crystal, space group, case, theory, mean phonon thermal conductivity κph at room temperature and 20 nm grain size from the Boltzmann transport equation with a machine-learned interatomic potential [W/(m·K)]
zinc telluride, "F4̄3m, No. 216", "temperature: 300, grain: 20", "Boltzmann equation in PET-MAD, on a structure that the potential relaxed and DFT didn't", 3.26
Cs₂ZnSnTe₄, "I4̄2m, No. 121", "temperature: 300, grain: 20", "Boltzmann equation in PET-MAD, on a structure that the potential relaxed and DFT didn't", 0.62
gallium(II) selenide, "P6₃mc, No. 186", "temperature: 300, grain: 20", "Boltzmann equation in PET-MAD, on a structure that the potential relaxed and DFT didn't", 3.45